DFT results

formula	space group	functional	bulk modulus B [GPa]
monoclinic GaAl₂Li₃O₆	C2/m	DFT-PBEsol	144